crystal	symmetry	theory	result
Ga2CuNiY	No. 119	DFT-r2SCAN	real relative permittivity (n² − k²) at 633 nm -4.8; imaginary dielectric function ε$_{2}$(633 nm) 8.6
LiSrN	Pnma, #62	DFT-r2SCAN	2p orbital population per N atom (occupied states) 4.8; N 2p-band center vs. VBM (occupied states) -0.84 eV